Calculated properties

Co6Ge6Ta [P6/mmm]
functional: rev-vdW-DF2
DOS near E_F (about ±0.4 eV): 0.722 states/eV per atom

Ni8GeSi7 [Cm], -0.8% biaxial strain in the (001) plane
functional: BLYP
DOS near E_F (about ±0.4 eV): 0.279 states/eV per atom